1. K2MnCl4Br2 in I4/mmm: WC (remark: doubtful) hole effective mass (harmonic mean over directions) 1.171 m0
2. MgPb3Se2Te2 in Cmmm: BEEF-vdW hole effective mass (harmonic mean over directions) 0.149 m0, median photon energy of the optical transitions 2.592 eV
3. Cd3ZnS2Te2 in Pmm2: r²SCAN hole effective mass (harmonic mean over directions) 0.268 m0
4. SiP2O6F2 in P-3: optPBE-vdW (remark: doubtful) hole effective mass (harmonic mean over directions) 2.683 m0
5. Ge2H2Cl4 in P21/c: rVV10 (remark: doubtful) hole effective mass (harmonic mean over directions) 2.031 m0
6. Ag2CdSiSeTe3 in P1, 42% unlike-species pairs, P1 ordering: r²SCAN hole effective mass (harmonic mean over directions) 0.275 m0, energy measured from that of the Cm ordering with an unlike-pair fraction of 50% 2.529 meV atom⁻¹
7. BaLiBi in P63/mmc, +5.4% shear strain between [0001] and [1-100]: LDA hole effective mass (harmonic mean over directions) 0.125 m0
8. Na2MgCl2Br2 in Cmmm: HSE06 (remark: doubtful) hole effective mass (harmonic mean over directions) 1.825 m0